Relaxed structures from a DFT study of Cd on In's site at the In core of the 90° Shockley partial in InP (F-43m)

They can include metastable forms and reference structures, such as a clean host or a free molecule. Learned potentials proposed many of the starting structures, and made any amorphous part.

The defect in the dipole's cell (CdIn287P288, charge -1), relaxed in r2SCAN:
576
Lattice="20.4103 -20.5032 0.021 22.9027 20.5032 -0.0398 0 0 16.707" pbc="T T T"
P 21.233 -17.522 0.024
In 23.626 -16.66 0.027
P 16.279 -14.1 0.021
P 23.514 -14.1 0.013
In 18.696 -13.248 0.019
P 11.412 -10.675 0.031
P 18.672 -10.683 0.011
In 13.838 -9.816 0.008
In 21.086 -9.831 0.006
P 21.134 -7.269 0
In 8.965 -6.354 0.025
In 30.699 -6.428 0.01
P 30.768 -3.874 -0.009
P 37.69 -3.918 -0.002
P 8.884 -3.789 0.026
In 3.981 -2.979 0.023
In 1.151 0.428 0.03
In 8.396 0.414 0.047
In 14.973 0.671 -0.003
P 36.879 2.931 0.004
In 39.289 3.839 -0.011
P 17.412 6.431 -0.006
P 24.593 6.421 -0.011
P 31.878 6.356 0.035
In 34.303 7.239 0.001
In 19.816 7.275 -0.013
In 27.02 7.267 -0.003
P 12.651 9.802 -0.02
P 19.832 9.825 -0.003
P 27.054 9.831 -0.005
In 15.044 10.641 0.021
In 22.232 10.69 -0.011
In 29.476 10.692 0.01
P 22.186 13.246 -0.012
P 29.452 13.26 -0.007
In 17.39 14.043 -0.008
In 24.591 14.104 -0.014
P 24.472 16.66 -0.024
In 19.637 17.499 -0.022
P 3.581 -0.44 0.096
In 31.875 3.77 0.094
P 15.007 13.182 0.07
In 33.165 -3.054 0.238
P 33.916 -0.618 0.851
P 35.996 -0.6 1.799
Cd 11.564 0.63 1.929
In 12.657 -6.33 2.045
P 12.712 -3.749 1.953
In 15.21 -2.992 2.046
P 30.024 -0.491 1.982
In 25.372 0.443 1.984
In 6.77 3.896 2.046
In 9.058 7.304 2.038
P 17.628 -17.514 2.108
In 20.035 -16.656 2.11
P 19.914 -14.099 2.103
P 27.087 -14.06 2.073
In 15.024 -13.281 2.11
In 22.318 -13.246 2.099
P 15.033 -10.697 2.102
P 22.285 -10.688 2.091
P 29.447 -10.662 2.075
In 31.859 -9.884 2.081
In 10.207 -9.777 2.123
In 17.458 -9.837 2.101
In 24.683 -9.822 2.089
P 31.848 -7.353 2.08
P 17.513 -7.265 2.102
P 24.718 -7.268 2.081
P 10.22 -7.189 2.114
In 19.94 -6.416 2.089
In 27.118 -6.415 2.078
P 20.09 -3.852 2.089
P 27.22 -3.861 2.065
P 5.245 -3.808 2.121
In 36.52 -3.102 2.103
In 22.518 -2.975 2.072
In 29.619 -3.028 2.074
P 15.73 -0.449 2.098
P 22.922 -0.433 2.053
In 4.859 0.435 2.138
In 18.188 0.43 2.078
In 40.864 0.439 2.067
P 4.411 2.975 2.086
P 18.461 2.979 2.07
P 25.697 2.99 2.054
P 11.365 3.129 2.06
In 35.547 3.7 2.095
In 28.163 3.817 2.062
In 13.73 3.941 2.123
In 20.876 3.852 2.068
P 35.505 6.307 2.077
P 20.989 6.408 2.077
P 28.236 6.388 2.077
P 13.833 6.471 2.079
In 30.674 7.233 2.127
In 16.236 7.269 2.092
In 23.398 7.279 2.078
P 16.243 9.81 2.105
P 23.433 9.838 2.08
P 30.698 9.818 2.098
In 18.634 10.67 2.087
In 25.847 10.699 2.082
P 18.585 13.219 2.088
P 25.819 13.262 2.077
In 20.972 14.089 2.077
In 28.236 14.132 2.085
P 20.845 16.642 2.064
In 23.232 17.51 2.06
P 22.867 20.057 2.062
In 34.23 -6.518 2.204
In 7.667 -2.906 2.153
P 7.34 -0.355 2.245
P 33.033 2.874 2.231
P 34.17 -3.99 2.357
In 32.355 0.389 2.607
P 12.322 -0.491 4.032
In 28.827 0.421 4.027
In 37.133 0.412 4.004
P 30.642 -4.063 4.144
In 11.623 -2.948 4.139
P 26.432 -0.438 4.12
P 39.618 -0.441 4.102
In 21.739 0.436 4.147
P 22.061 2.984 4.149
In 24.491 3.853 4.142
P 10.242 6.532 4.144
In 19.65 17.527 4.146
P 21.237 -17.523 4.196
In 23.634 -16.665 4.195
P 16.278 -14.111 4.192
P 23.509 -14.11 4.187
In 18.694 -13.256 4.189
In 25.901 -13.25 4.179
P 11.416 -10.689 4.202
P 18.676 -10.693 4.183
P 25.854 -10.699 4.175
In 28.247 -9.858 4.169
In 13.829 -9.787 4.182
In 21.088 -9.837 4.179
P 21.138 -7.277 4.172
P 28.247 -7.321 4.167
P 13.854 -7.199 4.164
In 30.662 -6.58 4.173
In 16.298 -6.374 4.18
In 23.543 -6.406 4.167
In 9.022 -6.256 4.209
P 23.681 -3.85 4.158
P 37.709 -3.894 4.2
P 16.407 -3.798 4.175
P 9.056 -3.65 4.221
In 3.949 -2.985 4.195
In 18.88 -2.982 4.165
In 26.088 -2.983 4.151
P 3.582 -0.439 4.173
P 19.285 -0.439 4.192
In 1.164 0.429 4.164
In 14.659 0.443 4.25
P 29.352 2.945 4.173
P 14.918 2.989 4.152
P 36.858 2.962 4.168
P 7.87 3.113 4.17
In 17.311 3.847 4.171
In 39.286 3.828 4.151
In 10.236 4.004 4.163
P 31.873 6.347 4.236
P 17.404 6.398 4.177
P 24.605 6.416 4.158
In 34.306 7.222 4.17
In 12.647 7.307 4.168
In 19.802 7.259 4.169
In 27.03 7.275 4.16
P 12.643 9.84 4.167
P 19.826 9.812 4.172
P 27.073 9.846 4.165
In 15.052 10.629 4.201
In 22.224 10.683 4.169
In 29.497 10.724 4.178
P 15.027 13.161 4.247
P 22.177 13.238 4.166
P 29.503 13.307 4.169
In 17.393 14.06 4.182
In 24.58 14.097 4.162
P 24.45 16.651 4.152
In 31.858 3.761 4.315
In 32.938 -3.112 4.436
In 8.385 0.602 4.424
P 32.254 -0.636 5.071
In 10.842 0.592 5.756
P 30.179 -0.634 5.931
P 20.093 -3.852 6.24
In 29.586 -3.122 6.22
In 22.519 -2.978 6.244
P 36.142 -0.485 6.156
P 22.914 -0.436 6.228
In 40.857 0.426 6.182
In 25.333 0.458 6.228
P 25.677 3.002 6.24
P 11.421 3.056 6.197
In 20.89 3.845 6.243
In 28.128 3.85 6.234
P 13.831 6.433 6.239
In 9.05 7.31 6.244
In 23.403 7.269 6.247
P 25.802 13.241 6.249
In 28.215 14.101 6.25
P 20.846 16.654 6.239
In 23.234 17.523 6.241
P 22.895 20.074 6.219
P 17.609 -17.523 6.282
In 20.021 -16.669 6.282
P 19.904 -14.109 6.279
P 27.077 -14.06 6.287
In 22.309 -13.256 6.275
In 15.067 -13.24 6.28
P 15.05 -10.668 6.266
P 22.277 -10.696 6.269
P 29.444 -10.655 6.266
In 31.853 -9.862 6.282
In 10.212 -9.784 6.29
In 17.473 -9.823 6.267
In 24.674 -9.83 6.26
P 17.523 -7.259 6.251
P 24.706 -7.277 6.258
P 31.846 -7.328 6.286
P 10.226 -7.195 6.291
In 34.239 -6.51 6.349
In 19.948 -6.411 6.255
In 27.107 -6.441 6.257
In 12.668 -6.336 6.286
P 27.188 -3.891 6.25
P 5.201 -3.848 6.277
P 12.74 -3.755 6.305
In 36.506 -3.026 6.271
In 7.608 -2.928 6.284
In 15.231 -2.928 6.3
P 7 -0.436 6.333
In 4.63 0.423 6.317
In 18.113 0.433 6.304
P 4.376 2.98 6.278
P 18.482 2.975 6.252
In 35.634 3.828 6.286
In 6.742 3.894 6.279
In 13.802 3.886 6.252
P 20.996 6.403 6.252
P 28.226 6.413 6.256
P 35.552 6.395 6.262
In 16.228 7.26 6.268
In 30.663 7.256 6.302
P 16.242 9.803 6.288
P 23.431 9.827 6.254
P 30.695 9.833 6.273
In 18.635 10.662 6.261
In 25.844 10.681 6.253
P 18.593 13.209 6.262
In 20.974 14.099 6.253
P 34.187 -3.976 6.448
P 15.663 -0.389 6.414
P 33.212 2.931 6.408
In 33.814 0.436 6.799
P 10.546 -0.453 8.093
P 26.616 -0.429 8.243
In 29.118 0.429 8.158
In 37.356 0.387 8.214
In 28.266 -9.801 8.349
P 13.897 -7.252 8.345
P 21.134 -7.268 8.348
P 28.295 -7.254 8.35
In 16.331 -6.411 8.349
In 23.543 -6.4 8.346
P 16.482 -3.854 8.336
P 30.77 -3.87 8.345
P 23.685 -3.839 8.334
In 18.925 -2.995 8.34
In 26.094 -2.954 8.329
In 11.263 -2.921 8.281
P 19.369 -0.461 8.322
P 39.762 -0.448 8.309
In 21.77 0.442 8.315
P 7.927 2.984 8.341
P 22.07 2.99 8.333
P 29.386 2.974 8.299
P 15.004 3.108 8.336
In 39.29 3.837 8.342
In 10.28 3.908 8.295
In 17.377 3.911 8.342
In 24.492 3.865 8.332
P 24.597 6.421 8.342
P 10.248 6.454 8.31
In 12.647 7.268 8.326
In 19.834 7.292 8.343
In 27.022 7.263 8.35
P 12.647 9.804 8.334
P 27.05 9.825 8.348
In 22.238 10.697 8.343
P 29.437 13.243 8.347
P 22.185 13.251 8.342
In 17.39 14.044 8.345
In 24.589 14.105 8.34
P 24.463 16.659 8.33
In 19.639 17.5 8.331
P 21.218 -17.525 8.378
In 23.607 -16.658 8.38
P 16.28 -14.102 8.374
P 23.506 -14.099 8.368
In 18.697 -13.249 8.37
In 25.885 -13.197 8.357
P 11.414 -10.678 8.385
P 18.673 -10.685 8.359
P 25.867 -10.649 8.353
In 13.84 -9.823 8.365
In 21.086 -9.831 8.357
In 8.947 -6.379 8.38
In 30.699 -6.424 8.363
P 37.691 -3.917 8.351
P 8.848 -3.822 8.383
In 3.969 -2.982 8.377
P 3.558 -0.443 8.447
In 1.133 0.425 8.384
In 8.162 0.408 8.422
P 36.88 2.93 8.357
In 31.875 3.769 8.447
P 17.441 6.45 8.351
P 31.878 6.355 8.388
In 34.303 7.237 8.354
P 19.841 9.839 8.351
In 15.042 10.641 8.375
In 29.471 10.679 8.364
P 15.006 13.183 8.424
In 14.528 0.597 8.53
In 33.168 -3.053 8.593
P 33.92 -0.615 9.205
In 12.049 0.606 9.824
P 35.999 -0.601 10.151
P 12.754 -3.732 10.291
P 30.022 -0.488 10.336
In 25.39 0.446 10.333
P 27.078 -14.057 10.429
P 22.282 -10.686 10.445
P 29.444 -10.664 10.428
In 31.855 -9.882 10.434
In 24.679 -9.818 10.444
P 31.847 -7.351 10.434
P 17.519 -7.273 10.447
P 24.715 -7.263 10.435
In 19.944 -6.417 10.44
In 27.114 -6.408 10.433
In 12.67 -6.315 10.393
P 20.098 -3.855 10.436
P 27.217 -3.854 10.418
In 22.523 -2.972 10.423
In 29.618 -3.024 10.427
In 15.274 -2.943 10.398
P 15.918 -0.455 10.42
P 22.947 -0.432 10.393
In 18.283 0.428 10.427
In 40.866 0.438 10.427
P 4.388 2.975 10.441
P 11.422 3.048 10.379
P 18.509 2.983 10.424
P 25.703 2.993 10.41
In 35.546 3.699 10.448
In 28.168 3.818 10.416
In 6.744 3.9 10.398
In 20.904 3.859 10.426
In 13.778 3.957 10.386
P 35.505 6.306 10.431
P 21.004 6.414 10.431
P 28.24 6.39 10.432
P 13.839 6.486 10.43
In 9.053 7.302 10.384
In 16.244 7.277 10.436
In 23.408 7.283 10.433
P 23.436 9.841 10.434
In 18.636 10.675 10.44
In 25.848 10.698 10.436
P 18.586 13.223 10.443
P 25.813 13.259 10.432
In 20.973 14.092 10.432
In 28.228 14.124 10.44
P 20.844 16.644 10.42
In 23.23 17.512 10.417
P 22.872 20.06 10.431
P 17.626 -17.515 10.465
In 20.032 -16.656 10.469
P 19.911 -14.099 10.458
In 15.025 -13.286 10.464
In 22.314 -13.244 10.456
P 15.036 -10.703 10.458
In 10.213 -9.774 10.476
In 17.461 -9.842 10.452
P 10.23 -7.184 10.464
P 5.227 -3.82 10.475
In 36.521 -3.104 10.457
In 7.648 -2.922 10.509
In 4.79 0.431 10.516
In 30.677 7.235 10.481
P 16.245 9.816 10.458
P 30.702 9.82 10.452
In 34.229 -6.518 10.557
P 7.24 -0.384 10.643
P 33.032 2.873 10.584
P 34.17 -3.99 10.712
In 32.357 0.387 10.963
P 12.342 -0.425 12.198
In 11.645 -2.893 12.445
In 28.829 0.422 12.387
In 37.129 0.412 12.361
P 16.277 -14.112 12.548
P 23.507 -14.109 12.544
In 18.694 -13.256 12.545
In 25.897 -13.248 12.535
P 18.675 -10.693 12.538
P 25.852 -10.696 12.529
In 28.245 -9.856 12.519
In 13.83 -9.787 12.534
In 21.087 -9.836 12.534
P 21.136 -7.275 12.527
P 28.246 -7.319 12.519
P 13.86 -7.199 12.511
In 30.661 -6.578 12.527
In 16.31 -6.393 12.528
In 23.541 -6.402 12.522
P 30.64 -4.061 12.498
P 16.435 -3.826 12.521
P 23.68 -3.846 12.513
In 18.901 -2.989 12.518
In 26.088 -2.978 12.507
P 19.387 -0.457 12.536
P 26.431 -0.433 12.481
P 39.614 -0.441 12.459
In 1.164 0.429 12.543
In 14.723 0.419 12.463
In 21.811 0.439 12.508
P 29.353 2.946 12.529
P 14.928 2.981 12.456
P 22.078 2.99 12.514
P 36.857 2.962 12.523
P 7.869 3.098 12.504
In 17.316 3.845 12.495
In 39.286 3.827 12.508
In 24.504 3.859 12.503
In 10.24 3.967 12.458
P 17.409 6.398 12.521
P 24.612 6.421 12.514
P 10.248 6.502 12.471
In 34.306 7.223 12.523
In 12.644 7.309 12.51
In 19.806 7.261 12.516
In 27.036 7.28 12.516
P 12.64 9.841 12.519
P 19.828 9.813 12.524
P 27.078 9.851 12.519
In 22.225 10.684 12.522
In 29.502 10.73 12.531
P 22.178 13.239 12.52
P 29.511 13.314 12.52
In 17.392 14.06 12.537
In 24.58 14.097 12.518
P 24.449 16.652 12.509
In 19.648 17.527 12.503
P 21.236 -17.523 12.556
In 23.631 -16.664 12.558
P 11.416 -10.687 12.556
In 9.032 -6.245 12.554
P 37.708 -3.894 12.557
P 9.075 -3.636 12.562
In 3.949 -2.988 12.554
P 3.583 -0.441 12.581
P 31.874 6.348 12.591
In 15.051 10.629 12.553
P 15.026 13.161 12.601
In 31.858 3.762 12.669
In 32.936 -3.11 12.79
In 8.377 0.584 12.754
P 32.251 -0.635 13.428
In 10.884 0.627 13.974
P 30.177 -0.635 14.293
P 36.136 -0.486 14.511
In 40.852 0.427 14.541
P 11.399 3.079 14.529
In 13.769 3.896 14.503
P 17.611 -17.522 14.639
In 20.023 -16.667 14.642
P 19.904 -14.107 14.636
P 27.085 -14.064 14.635
In 22.309 -13.254 14.633
In 15.066 -13.238 14.635
P 15.049 -10.666 14.62
P 22.276 -10.695 14.625
P 29.447 -10.661 14.609
In 31.854 -9.863 14.635
In 10.214 -9.777 14.643
In 17.474 -9.827 14.624
In 24.673 -9.829 14.615
P 17.524 -7.263 14.611
P 24.704 -7.276 14.612
P 31.845 -7.329 14.639
P 10.229 -7.186 14.64
In 19.949 -6.414 14.614
In 27.106 -6.442 14.611
In 12.667 -6.324 14.621
P 20.097 -3.855 14.604
P 27.186 -3.892 14.605
P 5.219 -3.84 14.63
P 12.736 -3.737 14.625
In 29.584 -3.122 14.575
In 15.238 -3.004 14.635
In 22.524 -2.978 14.604
In 36.503 -3.026 14.626
In 7.631 -2.928 14.631
P 15.743 -0.458 14.621
P 22.928 -0.437 14.613
In 18.208 0.43 14.599
In 25.343 0.459 14.599
P 4.399 2.982 14.631
P 18.464 2.98 14.6
P 25.681 3.004 14.602
In 20.884 3.848 14.597
In 35.633 3.829 14.64
In 6.767 3.89 14.627
In 28.132 3.853 14.592
P 13.831 6.437 14.584
P 20.992 6.404 14.605
P 28.228 6.416 14.612
P 35.552 6.396 14.616
In 9.057 7.302 14.571
In 16.228 7.262 14.605
In 23.402 7.27 14.601
P 16.242 9.803 14.639
P 23.432 9.829 14.607
P 30.697 9.839 14.627
In 18.635 10.66 14.612
In 25.846 10.685 14.607
P 18.593 13.207 14.616
P 25.809 13.246 14.603
In 20.974 14.098 14.608
In 28.224 14.108 14.602
P 20.846 16.653 14.594
In 23.234 17.523 14.599
P 22.888 20.072 14.587
In 34.238 -6.511 14.703
P 7.087 -0.427 14.739
In 4.696 0.429 14.699
In 30.665 7.261 14.657
P 34.185 -3.977 14.801
P 33.212 2.933 14.763
In 33.809 0.437 15.157
P 10.913 -0.346 16.41
In 29.117 0.429 16.516
In 11.298 -2.87 16.622
P 26.617 -0.432 16.611
In 37.35 0.388 16.568
In 10.28 3.946 16.642
In 25.894 -13.201 16.708
P 25.871 -10.653 16.704
In 28.271 -9.81 16.697
P 28.296 -7.261 16.701
P 13.887 -7.241 16.692
In 16.327 -6.418 16.707
In 23.543 -6.403 16.703
P 16.473 -3.854 16.703
P 23.686 -3.842 16.695
In 18.922 -3.001 16.698
In 26.095 -2.957 16.687
P 19.327 -0.457 16.698
P 39.753 -0.451 16.663
In 21.748 0.439 16.685
P 7.953 2.976 16.689
P 22.055 2.987 16.689
P 29.388 2.974 16.656
P 14.887 3.152 16.682
In 17.34 3.894 16.689
In 24.483 3.865 16.687
P 10.248 6.482 16.655
In 12.652 7.266 16.678
